Relaxed structures from a DFT study of interstitial Ag at the perfect screw dislocation in CdTe (F-43m)

They can include metastable forms and reference structures, such as a clean host or a free molecule. Learned potentials proposed many of the starting structures, and made any amorphous part.

The defect in the dipole's cell (AgCd288Te288, charge -1), relaxed in r2SCAN:
577
Lattice="24.4714 -22.6404 2.3182 23.7863 22.6404 -2.3204 0 0 18.5481" pbc="T T T"
Te 14.291 10.786 -1.049
Cd 33.041 11.858 -0.906
Cd 30.343 8.099 -0.82
Te 19.642 7.009 -0.719
Te 27.678 7.125 -0.669
Te 30.356 10.929 -0.724
Cd 16.963 11.715 -0.747
Cd 22.306 7.986 -0.636
Te 22.319 10.822 -0.61
Cd 24.984 11.799 -0.602
Te 16.969 14.549 -0.635
Cd 27.642 15.606 -0.507
Te 24.976 14.631 -0.435
Cd 19.63 15.522 -0.447
Te 27.588 18.434 -0.221
Te 19.584 18.347 -0.13
Cd 22.237 19.335 -0.116
Te 2.291 -0.46 0.237
Cd 45.176 0.436 0.338
Cd 4.949 0.514 0.287
Cd 14.446 -3.31 0.476
Te 42.51 -0.543 0.471
Te 10.304 -0.439 0.511
Te 4.906 3.341 0.554
Cd 37.177 0.408 0.835
Cd 39.772 4.207 0.78
Cd 7.572 4.284 0.756
Te 7.571 7.119 0.816
Te 37.092 3.247 0.998
Te 39.742 7.042 0.972
Cd 10.258 8.001 1.103
Cd 34.39 8.049 1.227
Cd 36.09 -7.303 1.289
Te 12.95 3.238 1.3
Cd 12.967 11.664 1.287
Cd 11.921 -6.957 1.409
Te 36.287 -4.454 1.406
Cd 12.923 0.401 1.41
Te 15.627 6.993 1.39
Te 34.375 10.886 1.389
Cd 15.635 4.155 1.548
Cd 31.676 4.343 1.481
Te 31.694 7.167 1.482
Te 9.251 -7.945 1.615
Te 34.418 -0.246 1.558
Cd 18.298 7.944 1.589
Te 18.308 10.78 1.576
Cd 29.001 11.851 1.608
Te 11.928 -4.124 1.725
Te 20.99 3.253 1.735
Te 29.021 3.364 1.711
Te 23.659 7.067 1.685
Cd 26.322 8.045 1.653
Te 26.334 10.878 1.708
Cd 20.973 11.752 1.709
Te 18.346 -0.571 1.847
Cd 23.65 4.234 1.778
Te 28.997 14.683 1.793
Cd 29.014 0.544 1.923
Te 20.967 14.584 1.865
Cd 23.629 15.563 1.896
Cd 6.465 -3.229 1.982
Cd 34.078 -2.942 2.002
Te 26.375 -0.46 2.021
Cd 20.997 0.422 1.961
Cd 26.237 19.372 2.121
Te 23.58 18.389 2.183
Cd 38.798 -3.367 2.273
Cd 26.477 -3.271 2.443
Te 23.838 -4.269 2.457
Te 31.716 -4.244 2.503
Cd 18.505 -3.354 2.509
Te 46.539 -0.495 2.63
Te 6.291 -0.44 2.589
Cd 0.942 0.482 2.575
Cd 24.016 -18.409 2.838
Cd 23.943 -7.093 2.779
Te 15.858 -4.303 2.801
Cd 41.142 0.395 2.841
Cd 8.939 0.532 2.834
Te 21.347 -19.374 2.904
Te 21.283 -8.061 2.854
Te 29.333 -7.981 2.866
Te 24.004 -15.574 2.967
Cd 26.674 -14.614 2.979
Te 26.672 -11.775 2.954
Cd 21.299 -10.894 2.983
Cd 29.343 -10.825 3.046
Cd 32.027 -7.092 3.015
Cd 18.636 -14.672 3.089
Te 18.628 -11.837 3.149
Cd 15.92 -7.12 3.107
Te 38.48 -0.616 3.093
Te 41.106 3.235 3.074
Te 8.925 3.355 3.085
Te 34.731 -11.797 3.28
Cd 38.406 8.016 3.315
Cd 35.757 4.233 3.355
Te 11.602 7.041 3.446
Cd 13.262 -10.805 3.506
Te 35.73 7.071 3.518
Te 37.468 -8.153 3.609
Cd 11.602 4.199 3.588
Te 14.31 10.75 3.624
Te 13.253 -7.969 3.685
Cd 14.294 7.917 3.706
Cd 33.04 11.857 3.73
Te 14.303 -0.659 3.845
Te 33.047 3.419 3.777
Cd 30.341 8.099 3.813
Cd 32.996 0.612 3.939
Te 16.967 3.192 3.891
Te 19.641 7.009 3.918
Te 30.355 10.928 3.911
Cd 16.976 11.7 3.899
Cd 40.117 -7.151 4.006
Cd 7.89 -7.016 3.959
Cd 19.629 4.171 4.038
Cd 27.664 4.294 4.03
Te 27.677 7.124 3.966
Cd 22.305 7.987 4
Te 22.318 10.823 4.026
Cd 24.983 11.8 4.034
Te 16.979 14.528 4.016
Cd 16.948 0.346 4.123
Te 25.006 3.31 4.103
Cd 27.642 15.608 4.13
Cd 10.468 -3.175 4.165
Te 30.379 -0.418 4.245
Te 24.977 14.633 4.201
Cd 19.63 15.514 4.197
Te 7.823 -4.18 4.265
Te 22.367 -0.508 4.304
Cd 25.016 0.483 4.322
Te 27.591 18.436 4.416
Te 40.127 -4.365 4.523
Cd 42.749 -3.351 4.542
Te 19.613 18.339 4.523
Cd 22.258 19.336 4.529
Te 19.852 -4.307 4.841
Te 27.817 -4.235 4.784
Cd 22.494 -3.317 4.756
Cd 30.434 -3.202 4.825
Te 2.294 -0.457 4.873
Cd 4.951 0.518 4.924
Cd 45.177 0.438 4.978
Te 25.369 -19.33 5.146
Te 25.299 -8.022 5.109
Cd 14.445 -3.311 5.113
Te 42.52 -0.552 5.112
Te 10.303 -0.44 5.149
Cd 19.994 -18.447 5.241
Cd 28.035 -18.364 5.194
Cd 19.934 -7.127 5.169
Cd 27.963 -7.062 5.163
Te 4.909 3.345 5.191
Te 28.03 -15.528 5.3
Cd 22.652 -14.655 5.291
Te 22.649 -11.818 5.3
Cd 25.317 -10.858 5.266
Te 19.98 -15.611 5.395
Cd 30.702 -14.576 5.439
Te 30.713 -11.734 5.374
Te 17.27 -8.067 5.417
Te 33.437 -7.955 5.361
Cd 39.77 4.203 5.42
Cd 7.574 4.292 5.392
Cd 17.28 -10.898 5.478
Te 36.322 -4.274 5.452
Cd 37.141 0.403 5.506
Te 7.575 7.128 5.451
Cd 33.4 -10.805 5.567
Te 37.09 3.247 5.642
Te 39.741 7.04 5.61
Cd 10.263 8.015 5.735
Te 14.599 -11.788 5.796
Cd 36.129 -7.04 5.866
Te 12.951 3.235 5.939
Cd 34.39 8.048 5.859
Cd 12.953 11.738 5.896
Cd 11.92 -6.957 6.046
Cd 12.922 0.399 6.048
Te 15.635 6.981 6.043
Te 34.375 10.885 6.023
Cd 31.676 4.343 6.108
Te 31.694 7.167 6.114
Te 34.408 -0.301 6.227
Cd 15.638 4.143 6.193
Cd 18.304 7.937 6.232
Te 18.317 10.771 6.225
Cd 29 11.852 6.244
Te 9.249 -7.945 6.252
Te 29.022 3.363 6.344
Te 23.658 7.068 6.322
Cd 26.322 8.045 6.288
Te 26.334 10.879 6.345
Te 11.927 -4.125 6.363
Te 20.99 3.254 6.371
Cd 23.65 4.235 6.414
Cd 20.979 11.747 6.351
Te 28.997 14.684 6.43
Te 18.345 -0.57 6.485
Te 20.974 14.579 6.507
Cd 23.634 15.561 6.535
Cd 6.467 -3.226 6.619
Cd 20.997 0.422 6.597
Cd 29.017 0.541 6.552
Cd 34.233 -3.063 6.668
Te 26.375 -0.458 6.655
Te 23.592 18.388 6.828
Cd 26.247 19.374 6.762
Cd 38.565 -3.437 6.917
Te 23.834 -4.269 7.092
Cd 18.505 -3.354 7.145
Cd 26.471 -3.27 7.074
Te 31.78 -4.222 7.171
Te 6.293 -0.436 7.225
Cd 0.948 0.485 7.212
Te 46.546 -0.494 7.267
Cd 23.942 -7.093 7.415
Te 15.858 -4.303 7.438
Te 21.35 -19.372 7.542
Cd 24.018 -18.406 7.475
Te 21.282 -8.062 7.491
Te 29.338 -7.979 7.498
Cd 41.127 0.377 7.47
Cd 8.94 0.537 7.471
Te 24.006 -15.571 7.604
Cd 26.676 -14.611 7.615
Te 26.677 -11.772 7.59
Cd 21.298 -10.894 7.62
Cd 32.028 -7.074 7.626
Cd 18.635 -14.673 7.727
Cd 29.349 -10.822 7.676
Cd 15.92 -7.12 7.743
Te 38.47 -0.634 7.743
Te 41.103 3.224 7.71
Te 8.928 3.361 7.721
Te 18.628 -11.838 7.786
Te 34.734 -11.782 7.911
Cd 35.752 4.243 7.986
Cd 38.406 8.019 7.95
Cd 13.261 -10.805 8.142
Te 11.605 7.05 8.079
Te 37.44 -8.074 8.185
Cd 11.604 4.207 8.222
Te 35.729 7.08 8.154
Te 14.299 10.785 8.234
Te 13.253 -7.968 8.322
Cd 14.29 7.948 8.333
Te 33.042 3.434 8.41
Cd 30.342 8.099 8.445
Cd 33.041 11.858 8.364
Te 14.304 -0.659 8.484
Te 16.971 3.189 8.536
Te 30.356 10.929 8.545
Cd 16.971 11.711 8.533
Cd 40.101 -7.152 8.636
Cd 7.889 -7.014 8.596
Cd 32.99 0.627 8.55
Te 19.646 7.007 8.562
Te 27.678 7.124 8.6
Cd 22.309 7.984 8.64
Te 16.973 14.543 8.647
Te 25.007 3.311 8.739
Cd 19.633 4.169 8.678
Cd 27.665 4.294 8.662
Te 22.322 10.82 8.669
Cd 24.986 11.799 8.674
Cd 10.467 -3.172 8.802
Cd 16.95 0.344 8.763
Te 24.978 14.631 8.843
Cd 19.631 15.517 8.83
Cd 27.642 15.608 8.769
Te 7.823 -4.178 8.903
Te 22.367 -0.508 8.94
Te 30.375 -0.41 8.882
Cd 25.016 0.484 8.956
Te 40.099 -4.349 9.098
Te 19.597 18.344 9.142
Te 27.591 18.435 9.059
Cd 42.732 -3.339 9.156
Cd 22.248 19.335 9.161
Te 27.812 -4.235 9.414
Cd 22.491 -3.316 9.391
Cd 30.423 -3.195 9.448
Te 19.85 -4.307 9.477
Te 2.298 -0.456 9.51
Cd 45.181 0.439 9.611
Cd 4.954 0.52 9.561
Te 25.3 -8.022 9.745
Cd 14.445 -3.311 9.75
Te 42.52 -0.546 9.744
Te 25.372 -19.327 9.783
Cd 28.037 -18.361 9.831
Cd 19.934 -7.127 9.806
Cd 27.965 -7.062 9.792
Te 10.305 -0.437 9.785
Te 4.911 3.347 9.828
Cd 19.988 -18.451 9.877
Te 28.031 -15.526 9.936
Cd 22.651 -14.656 9.927
Te 22.65 -11.819 9.936
Cd 25.318 -10.859 9.901
Te 19.98 -15.614 10.031
Te 30.713 -11.733 10.01
Te 33.425 -7.955 9.986
Cd 7.577 4.294 10.029
Cd 30.704 -14.574 10.075
Cd 17.281 -10.897 10.115
Te 17.271 -8.066 10.054
Te 36.276 -4.247 10.057
Cd 37.147 0.429 10.109
Cd 39.771 4.208 10.05
Te 7.577 7.13 10.088
Cd 33.398 -10.804 10.199
Te 39.743 7.044 10.245
Te 37.087 3.267 10.278
Te 14.599 -11.786 10.433
Cd 10.264 8.017 10.371
Cd 36.108 -7.024 10.462
Cd 34.389 8.054 10.495
Cd 12.952 11.741 10.521
Te 12.951 3.241 10.574
Cd 11.92 -6.956 10.682
Cd 12.924 0.404 10.684
Cd 31.672 4.353 10.74
Te 15.629 6.998 10.672
Te 34.375 10.89 10.66
Cd 15.636 4.159 10.827
Te 31.693 7.175 10.75
Te 9.25 -7.945 10.887
Te 34.402 -0.248 10.854
Cd 18.301 7.945 10.868
Cd 26.327 8.044 10.925
Te 18.311 10.781 10.86
Cd 29.004 11.851 10.881
Te 11.927 -4.124 10.999
Te 20.993 3.252 11.011
Te 29.02 3.369 10.981
Te 23.663 7.066 10.961
Te 26.337 10.877 10.983
Cd 20.977 11.749 10.987
Te 18.347 -0.571 11.124
Cd 23.653 4.233 11.051
Te 20.967 14.582 11.144
Te 28.999 14.682 11.067
Cd 34.159 -2.998 11.192
Cd 20.998 0.421 11.235
Cd 29.009 0.548 11.183
Cd 23.629 15.562 11.173
Cd 6.467 -3.227 11.259
Te 26.371 -0.457 11.291
Cd 38.59 -3.39 11.434
Cd 26.234 19.371 11.401
Te 23.575 18.388 11.467
Te 23.83 -4.27 11.726
Cd 26.466 -3.268 11.703
Te 31.764 -4.216 11.799
Cd 18.505 -3.355 11.782
Cd 0.948 0.483 11.848
Te 46.546 -0.495 11.902
Te 6.294 -0.436 11.863
Cd 24.018 -18.406 12.111
Te 21.284 -8.061 12.127
Te 29.332 -7.978 12.134
Cd 23.944 -7.094 12.051
Te 15.857 -4.302 12.075
Cd 41.129 0.385 12.098
Cd 8.941 0.538 12.108
Te 21.35 -19.371 12.178
Te 24.006 -15.571 12.24
Te 26.676 -11.772 12.226
Cd 32.018 -7.07 12.243
Cd 26.676 -14.611 12.251
Cd 21.3 -10.894 12.256
Cd 29.347 -10.823 12.311
Te 41.102 3.229 12.343
Cd 18.636 -14.671 12.362
Te 18.629 -11.836 12.423
Cd 15.921 -7.119 12.38
Te 38.467 -0.624 12.352
Te 8.929 3.362 12.358
Te 34.733 -11.778 12.546
Cd 35.748 4.255 12.622
Cd 38.408 8.022 12.585
Te 11.605 7.053 12.715
Cd 13.262 -10.802 12.778
Te 37.44 -8.061 12.787
Te 35.728 7.089 12.792
Cd 11.605 4.209 12.859
Te 14.292 10.798 12.867
Te 13.253 -7.966 12.958
Te 33.037 3.453 13.049
Cd 14.288 7.958 12.968
Cd 33.042 11.859 13.003
Te 14.305 -0.657 13.12
Cd 30.344 8.101 13.085
Cd 7.891 -7.015 13.233
Cd 32.971 0.65 13.177
Te 16.97 3.193 13.167
Te 19.645 7.009 13.195
Te 27.679 7.126 13.24
Te 30.357 10.93 13.185
Cd 16.966 11.719 13.169
Cd 40.101 -7.155 13.276
Cd 19.632 4.17 13.314
Cd 27.665 4.296 13.301
Cd 22.31 7.985 13.276
Te 22.321 10.821 13.303
Cd 24.987 11.798 13.309
Te 16.958 14.556 13.29
Cd 10.469 -3.172 13.439
Cd 16.949 0.347 13.399
Te 25.008 3.311 13.378
Cd 27.643 15.606 13.404
Te 7.825 -4.179 13.54
Te 30.367 -0.401 13.518
Te 24.978 14.63 13.477
Cd 19.624 15.52 13.466
Te 22.366 -0.508 13.579
Cd 25.015 0.484 13.594
Te 40.103 -4.324 13.657
Te 27.589 18.433 13.692
Cd 42.754 -3.324 13.788
Te 19.571 18.346 13.79
Cd 22.228 19.331 13.802
Te 27.798 -4.237 14.048
Cd 22.49 -3.316 14.028
Te 19.849 -4.307 14.115
Cd 30.399 -3.187 14.069
Te 2.294 -0.458 14.149
Cd 45.186 0.442 14.246
Cd 4.951 0.517 14.198
Te 25.371 -19.329 14.419
Te 25.299 -8.022 14.383
Cd 19.935 -7.128 14.442
Cd 27.964 -7.063 14.432
Cd 14.447 -3.309 14.388
Te 42.52 -0.537 14.375
Te 10.304 -0.437 14.422
Cd 19.989 -18.45 14.512
Cd 28.037 -18.364 14.468
Cd 25.317 -10.859 14.538
Te 4.91 3.344 14.465
Te 28.029 -15.528 14.573
Cd 22.651 -14.656 14.564
Te 22.649 -11.819 14.573
Te 30.705 -11.738 14.647
Te 33.397 -7.97 14.618
Te 19.98 -15.613 14.667
Cd 30.701 -14.58 14.713
Te 17.271 -8.065 14.691
Te 36.269 -4.271 14.658
Cd 37.155 0.442 14.718
Cd 39.773 4.212 14.684
Cd 7.575 4.291 14.666
Te 7.576 7.127 14.725
Cd 17.282 -10.896 14.751
Cd 33.392 -10.826 14.839
Te 37.086 3.273 14.91
Te 39.743 7.047 14.881
Cd 10.265 8.012 15.01
Te 14.6 -11.783 15.069
Cd 36.08 -7.115 15.071
Cd 34.39 8.054 15.137
Te 12.951 3.241 15.21
Cd 12.95 11.746 15.162
Cd 11.921 -6.956 15.32
Cd 12.924 0.403 15.32
Te 15.63 6.996 15.301
Te 34.376 10.89 15.3
Cd 31.671 4.356 15.387
Te 31.693 7.178 15.392
Te 9.251 -7.944 15.526
Te 34.406 -0.229 15.471
Cd 15.635 4.157 15.46
Cd 18.301 7.946 15.501
Te 18.309 10.783 15.49
Cd 29.003 11.85 15.519
Te 11.929 -4.123 15.637
Te 20.993 3.253 15.647
Te 29.019 3.372 15.621
Te 23.661 7.067 15.598
Cd 26.325 8.044 15.564
Te 26.336 10.877 15.62
Cd 20.976 11.75 15.621
Cd 23.653 4.234 15.69
Te 28.998 14.681 15.704
Cd 34.091 -2.955 15.768
Te 18.347 -0.57 15.759
Cd 29.005 0.552 15.823
Te 20.968 14.583 15.775
Cd 23.63 15.56 15.807
Cd 6.465 -3.228 15.894
Te 26.369 -0.457 15.93
Cd 20.998 0.421 15.873
Cd 38.796 -3.316 15.989
Cd 26.235 19.37 16.034
Te 23.577 18.387 16.096
Cd 26.459 -3.268 16.342
Te 23.826 -4.271 16.364
Te 31.746 -4.231 16.416
Cd 18.507 -3.354 16.421
Te 46.538 -0.497 16.541
Te 6.292 -0.439 16.5
Cd 0.942 0.478 16.486
Cd 24.019 -18.406 16.748
Cd 23.943 -7.094 16.689
Te 15.859 -4.301 16.713
Cd 41.148 0.401 16.738
Cd 8.939 0.534 16.745
Te 21.35 -19.369 16.814
Te 21.283 -8.062 16.765
Te 29.331 -7.981 16.775
Te 24.005 -15.572 16.877
Cd 26.675 -14.613 16.889
Te 26.673 -11.774 16.864
Cd 21.299 -10.894 16.893
Cd 32.02 -7.086 16.896
Cd 18.637 -14.67 16.999
Cd 29.345 -10.827 16.951
Cd 15.921 -7.119 17.018
Te 38.479 -0.61 16.96
Te 41.105 3.239 16.98
Te 8.927 3.358 16.995
Te 18.629 -11.836 17.06
Te 34.732 -11.782 17.186
Cd 38.408 8.02 17.224
Ag 36.34 -4.35 17.32
Cd 35.752 4.246 17.267
Cd 13.263 -10.802 17.416
Te 37.419 -8.041 17.443
Te 11.603 7.048 17.355
Te 35.729 7.081 17.431
Cd 11.603 4.204 17.497
Te 13.254 -7.966 17.596
Cd 14.289 7.947 17.599
Te 33.04 3.44 17.688
Te 14.304 -0.658 17.756
Cd 32.971 0.636 17.821
Te 16.968 3.193 17.802
Cd 40.097 -7.129 17.923
Cd 7.891 -7.016 17.871
Cd 19.63 4.171 17.949
Cd 27.664 4.295 17.943
Cd 16.948 0.347 18.034
Te 25.007 3.311 18.016
Cd 10.468 -3.173 18.076
Te 7.824 -4.18 18.176
Te 22.368 -0.509 18.217
Te 30.366 -0.406 18.153
Cd 25.016 0.483 18.236
Te 40.045 -4.311 18.347
Cd 42.709 -3.34 18.442
Te 27.796 -4.239 18.682
Cd 22.495 -3.317 18.671
Cd 30.398 -3.19 18.701
Te 19.852 -4.307 18.753
Te 25.298 -8.023 19.02
Te 25.366 -19.333 19.056
Cd 28.032 -18.37 19.104
Cd 19.935 -7.127 19.08
Cd 27.963 -7.064 19.075
Cd 19.995 -18.446 19.151
Te 28.023 -15.535 19.21
Cd 22.652 -14.655 19.202
Te 22.649 -11.818 19.211
Cd 25.316 -10.859 19.177
Te 19.98 -15.61 19.305
Te 30.694 -11.751 19.288
Te 17.271 -8.066 19.328
Te 33.385 -7.996 19.272
Cd 30.696 -14.592 19.35
Cd 17.282 -10.897 19.389
Cd 33.38 -10.85 19.482
Te 14.6 -11.785 19.707
